DFT results

amorphous InGaZnO4 of low density (5.24 g/cm³), O atom (neighbours Ga at 1.89 Å (which has 4 O), In at 2.03 Å (4 O), Zn at 2.09 Å (4 O); 2.01 Å from the defect) at an O vacancy (charge 0; the missing O was bonded to 1 In, 2 Ga and 1 Zn; nearest metals Zn at 1.7 Å, Ga at 1.8 Å, Ga at 1.9 Å, In at 2.5 Å and Zn at 3.7 Å), 1 eV broadening, energy scale calibrated to ZnO's measured peak by r²SCAN with half a core hole (remark: not checked against measurements; a learned potential made the glass) => σ_peak (O K-edge absorption, 1st of 4 peaks) 0.87 Mb, O K-edge XANES peak height (absolute cross section, 2nd of 4 peaks) 0.91 Mb, O K-edge absorption cross section at the 3rd of 4 peaks 0.71 Mb, O K-edge NEXAFS peak height (absolute cross section, 4th of 4 peaks) 0.51 Mb